First-principles data

Formula, Space group, System, Method, Result
hexagonal lithium peroxide, No. 194, -, "AMSET without the carriers' screening of phonons (r2SCAN's bands fitted to HSE06's, with spin-orbit coupling)", AMSET-calculated hole mobility μ_h at 600 K 1 cm2/V·s; AMSET power factor S²σ at optimal hole doping at 600 K 4.0 μW/(cm K²); Seebeck coefficient calculated with AMSET at 600 K and a hole concentration of 10¹⁹ cm⁻³ 596 uV/K; p-type zT_max at 600 K for an assumed κ_lat 0.22; AMSET hole mobility along the second-best axis at 600 K 1 cm2/V·s; inverse hole lifetime due to polar phonons in the impurity-free crystal at 600 K 653.9 per ps
aluminum selenide, No. 9, -, "AMSET without the carriers' screening of phonons (r2SCAN's bands fitted to HSE06's, with spin-orbit coupling)", AMSET-calculated hole mobility μ_h at 600 K 3 cm2/V·s; AMSET power factor S²σ at optimal hole doping at 600 K 4.5 μW/(cm K²); Seebeck coefficient calculated with AMSET at 600 K and a hole concentration of 10¹⁹ cm⁻³ 488 uV/K; p-type zT_max at 600 K for an assumed κ_lat 0.23; AMSET hole mobility along the second-best axis at 600 K 1 cm2/V·s; inverse hole lifetime due to polar phonons in the impurity-free crystal at 600 K 373.4 per ps
Ga2SiTe, I-42d, -, "AMSET without the carriers' screening of phonons (r2SCAN's bands fitted to HSE06's, with spin-orbit coupling)", AMSET-calculated hole mobility μ_h at 600 K 112 cm2/V·s; AMSET power factor S²σ at optimal hole doping at 600 K 31.2 μW/(cm K²); Seebeck coefficient calculated with AMSET at 600 K and a hole concentration of 10¹⁹ cm⁻³ 340 uV/K; p-type zT_max at 600 K for an assumed κ_lat 0.94; AMSET hole mobility along the second-best axis at 600 K 117 cm2/V·s; inverse hole lifetime due to polar phonons in the impurity-free crystal at 600 K 33.5 per ps
Cd4SiSe6, No. 9, -, "AMSET without the carriers' screening of phonons (r2SCAN's bands fitted to HSE06's, with spin-orbit coupling)", AMSET-calculated hole mobility μ_h at 600 K 4 cm2/V·s; AMSET power factor S²σ at optimal hole doping at 600 K 6.1 μW/(cm K²); Seebeck coefficient calculated with AMSET at 600 K and a hole concentration of 10¹⁹ cm⁻³ 459 uV/K; p-type zT_max at 600 K for an assumed κ_lat 0.28; AMSET hole mobility along the second-best axis at 600 K 4 cm2/V·s; inverse hole lifetime due to polar phonons in the impurity-free crystal at 600 K 325.1 per ps
HfGeTe4, Cmc21, -, "AMSET without the carriers' screening of phonons (r2SCAN's bands fitted to HSE06's, with spin-orbit coupling)", AMSET-calculated hole mobility μ_h at 600 K 63 cm2/V·s; AMSET power factor S²σ at optimal hole doping at 600 K 12.7 μW/(cm K²); Seebeck coefficient calculated with AMSET at 600 K and a hole concentration of 10¹⁹ cm⁻³ 292 uV/K; p-type zT_max at 600 K for an assumed κ_lat 0.45; AMSET hole mobility along the second-best axis at 600 K 59 cm2/V·s; inverse hole lifetime due to polar phonons in the impurity-free crystal at 600 K 53.8 per ps
Ba4Cu2O7, P21/c, -, "AMSET without the carriers' screening of phonons (r2SCAN's bands fitted to HSE06's, with spin-orbit coupling)", AMSET-calculated hole mobility μ_h at 600 K 1 cm2/V·s; AMSET power factor S²σ at optimal hole doping at 600 K 1.6 μW/(cm K²); Seebeck coefficient calculated with AMSET at 600 K and a hole concentration of 10¹⁹ cm⁻³ 552 uV/K; p-type zT_max at 600 K for an assumed κ_lat 0.09; AMSET hole mobility along the second-best axis at 600 K 1 cm2/V·s; inverse hole lifetime due to polar phonons in the impurity-free crystal at 600 K 634.4 per ps
CdSbS2Br, C2/m, -, "AMSET without the carriers' screening of phonons (r2SCAN's bands fitted to HSE06's, with spin-orbit coupling)", AMSET-calculated hole mobility μ_h at 600 K 2 cm2/V·s; AMSET power factor S²σ at optimal hole doping at 600 K 4.3 μW/(cm K²); Seebeck coefficient calculated with AMSET at 600 K and a hole concentration of 10¹⁹ cm⁻³ 515 uV/K; p-type zT_max at 600 K for an assumed κ_lat 0.22; AMSET hole mobility along the second-best axis at 600 K 1 cm2/V·s; inverse hole lifetime due to polar phonons in the impurity-free crystal at 600 K 645.6 per ps
Ga2SiSe, No. 122, -, "AMSET without the carriers' screening of phonons (r2SCAN's bands fitted to HSE06's, with spin-orbit coupling)", AMSET-calculated hole mobility μ_h at 600 K 41 cm2/V·s; AMSET power factor S²σ at optimal hole doping at 600 K 46.8 μW/(cm K²); Seebeck coefficient calculated with AMSET at 600 K and a hole concentration of 10¹⁹ cm⁻³ 452 uV/K; p-type zT_max at 600 K for an assumed κ_lat 1.19; AMSET hole mobility along the second-best axis at 600 K 42 cm2/V·s; inverse hole lifetime due to polar phonons in the impurity-free crystal at 600 K 63.5 per ps
Lu2CdSe4, No. 227, -, "AMSET without the carriers' screening of phonons (r2SCAN's bands fitted to HSE06's, with spin-orbit coupling)", AMSET-calculated hole mobility μ_h at 600 K 8 cm2/V·s; AMSET power factor S²σ at optimal hole doping at 600 K 6.2 μW/(cm K²); Seebeck coefficient calculated with AMSET at 600 K and a hole concentration of 10¹⁹ cm⁻³ 401 uV/K; p-type zT_max at 600 K for an assumed κ_lat 0.30; AMSET hole mobility along the second-best axis at 600 K 8 cm2/V·s; inverse hole lifetime due to polar phonons in the impurity-free crystal at 600 K 259.9 per ps
perovskite calcium zirconium sulfide, No. 62, -, "AMSET without the carriers' screening of phonons (r2SCAN's bands fitted to HSE06's, with spin-orbit coupling)", AMSET-calculated hole mobility μ_h at 600 K 11 cm2/V·s; AMSET power factor S²σ at optimal hole doping at 600 K 4.2 μW/(cm K²); Seebeck coefficient calculated with AMSET at 600 K and a hole concentration of 10¹⁹ cm⁻³ 320 uV/K; p-type zT_max at 600 K for an assumed κ_lat 0.19; AMSET hole mobility along the second-best axis at 600 K 7 cm2/V·s; inverse hole lifetime due to polar phonons in the impurity-free crystal at 600 K 253.0 per ps
Lu2Se2S, Immm, -, "AMSET without the carriers' screening of phonons (r2SCAN's bands fitted to HSE06's, with spin-orbit coupling)", AMSET-calculated hole mobility μ_h at 600 K 17 cm2/V·s; AMSET power factor S²σ at optimal hole doping at 600 K 4.0 μW/(cm K²); Seebeck coefficient calculated with AMSET at 600 K and a hole concentration of 10¹⁹ cm⁻³ 283 uV/K; p-type zT_max at 600 K for an assumed κ_lat 0.16; AMSET hole mobility along the second-best axis at 600 K 13 cm2/V·s; inverse hole lifetime due to polar phonons in the impurity-free crystal at 600 K 220.7 per ps
AgAlSnSe4, No. 82, -, "AMSET without the carriers' screening of phonons (r2SCAN's bands fitted to HSE06's, with spin-orbit coupling)", AMSET-calculated hole mobility μ_h at 600 K 5 cm2/V·s; AMSET power factor S²σ at optimal hole doping at 600 K 7.5 μW/(cm K²); Seebeck coefficient calculated with AMSET at 600 K and a hole concentration of 10¹⁹ cm⁻³ 478 uV/K; p-type zT_max at 600 K for an assumed κ_lat 0.34; AMSET hole mobility along the second-best axis at 600 K 5 cm2/V·s; inverse hole lifetime due to polar phonons in the impurity-free crystal at 600 K 214.9 per ps
HgZn2Te3, Cc, -, "AMSET without the carriers' screening of phonons (r2SCAN's bands fitted to HSE06's, with spin-orbit coupling)", AMSET-calculated hole mobility μ_h at 600 K 29 cm2/V·s; AMSET power factor S²σ at optimal hole doping at 600 K 12.2 μW/(cm K²); Seebeck coefficient calculated with AMSET at 600 K and a hole concentration of 10¹⁹ cm⁻³ 358 uV/K; p-type zT_max at 600 K for an assumed κ_lat 0.50; AMSET hole mobility along the second-best axis at 600 K 28 cm2/V·s; inverse hole lifetime due to polar phonons in the impurity-free crystal at 600 K 114.8 per ps
Al2SiSe, No. 122, -, "AMSET without the carriers' screening of phonons (r2SCAN's bands fitted to HSE06's, with spin-orbit coupling)", AMSET-calculated hole mobility μ_h at 600 K 27 cm2/V·s; AMSET power factor S²σ at optimal hole doping at 600 K 39.5 μW/(cm K²); Seebeck coefficient calculated with AMSET at 600 K and a hole concentration of 10¹⁹ cm⁻³ 503 uV/K; p-type zT_max at 600 K for an assumed κ_lat 1.35; AMSET hole mobility along the second-best axis at 600 K 29 cm2/V·s; inverse hole lifetime due to polar phonons in the impurity-free crystal at 600 K 77.7 per ps
Ba2InO3I, No. 129, "temperature: 600, bands: hse06, carriers: holes, doping: 19", "AMSET without the carriers' screening of phonons (r2SCAN's bands fitted to HSE06's, without spin-orbit coupling)", "AMSET-calculated hole mobility μ_h at 600 K 2 cm2/V·s; AMSET hole mobility along the second-best axis at 600 K 2 cm2/V·s; fraction of hole scattering due to polar phonons in the pure crystal at 600 K 97 %; inverse hole lifetime due to polar phonons in the impurity-free crystal at 600 K 711.3 per ps; μ_p from AMSET at 600 K and 10¹⁹ holes/cm³ 1 cm2/V·s; hole conductivity σ_p from AMSET (10¹⁹ holes/cm³, 600 K) 2 S/cm"
ZnInAsSe, No. 31, "temperature: 600, bands: hse06, carriers: holes, doping: 19", "AMSET without the carriers' screening of phonons (r2SCAN's bands fitted to HSE06's, with spin-orbit coupling)", "AMSET-calculated hole mobility μ_h at 600 K 44 cm2/V·s; AMSET hole mobility along the second-best axis at 600 K 22 cm2/V·s; fraction of hole scattering due to polar phonons in the pure crystal at 600 K 90 %; inverse hole lifetime due to polar phonons in the impurity-free crystal at 600 K 90.7 per ps; μ_p from AMSET at 600 K and 10¹⁹ holes/cm³ 36 cm2/V·s; hole conductivity σ_p from AMSET (10¹⁹ holes/cm³, 600 K) 58 S/cm"